Q: What does HSE06 give for Cd2MgSTe3Zn [Cm]?
A: The energy of formation is -0.7 eV per atom.

Task: estimate the HSEsol result for a (001) slab of Au6Cu5 intermetallic [Immm] (17.8 Å film) (remark: doubtful: it includes the strain energy of another functional's geometry).
Answer: surface energy 1.3 J/m²

Q: What does HSE06 give for a (001) slab of strontium chromium nitride (Sr2CrN3) [P-1] (18.1 Å film)?
A: The mean distance to the nearest neighbour is 2.013 Å, the distance between the film's outermost nuclei is 16.92 Å and the shortest distance between two atoms is 1.644 Å.

Q: What does HISS give for a sheet of strontium thorium bromide (SrThBr6) [Pmma] (2 layers)?
A: The calculated band gap is 4.3 eV.

Task: estimate the rVV10 result for a neutral Te-on-Ta antisite defect (Te_Ta) in SeTaTe3Zr [P3m1] (24-atom cell).
Answer: density of states within about 0.4 eV of the Fermi level 0.480 states/eV per atom

Q: What does r2SCAN give for the (110) surface of Nb5Pd4Au [P4/mmm] (5.9 Å film)?
A: The surface energy is 2.2 J/m².

Task: estimate the r2SCAN result for Rh3Ga intermetallic [I4/mmm].
Answer: lattice constant a 3.853 Å, lattice constant c 7.427 Å, density 11.40 g/cm³, mean distance to the nearest neighbour 2.676 Å and shortest distance between two atoms 2.676 Å

Q: What does HISS give for barium scandium gold sulfide (BaScAuS3) [P21/m]?
A: The mean electron mass is 0.53 electron masses.

Task: estimate the r2SCAN result for a (10-11) slab of Ag2Cu3 intermetallic [R-3m] (9.4 Å film).
Answer: surface energy 1.1 J/m²

Task: estimate the HISS result for a (11-20)-oriented AsK2Pb2Sb surface [P3m1] (8.8 Å film).
Answer: ionization potential 3.0 eV

Q: What does TM give for a Nb-on-Hf substitution (Nb_Hf) in hafnium titanium germanide (HfTiGe) [P4/nmm] (1 in 8) (remark: doubtful: it includes the strain energy of another functional's geometry)?
A: The substitution energy is 0.5 eV.

Q: What does r2SCAN give for a (100) slab of zirconium ruthenium germanide (Zr2RuGe2) [P4/mbm] (9.7 Å film)?
A: The mean distance to the nearest neighbour is 2.619 Å, the distance between the film's outermost nuclei is 8.838 Å and the shortest distance between two atoms is 2.476 Å.

Q: What does r2SCAN give for an Al-on-Ge substitution (Al_Ge) in scandium germanide (Sc5Ge3) [P63/mcm] (1 in 12)?
A: The density of states within about 0.4 eV of the Fermi level is 0.589 states/eV per atom.

Q: What does PBEsol give for Rb2Cd2OSeS [P-1]?
A: The hole mass (harmonic mean over directions) is 0.628 m_e and the energy of mixing from Rb2Cd2OSe2 and Rb2Cd2OS2 in the C2/m structure is 1.994 meV/atom.

Q: What does HSE06 give for a neutral Ti vacancy (V_Ti) (next to 9 Ti and 5 Zn) in Ti3RhZn2 intermetallic [P4mm] (24-atom cell, from the pure elements) (remark: doubtful: it includes the strain energy of another functional's geometry)?
A: The defect formation energy is 3.0 eV.

Task: estimate the LDA result for scandium aluminum germanide (ScAlGe) [P4/nmm].
Answer: density of states within about 0.2 eV of the Fermi level 0.546 states/eV per atom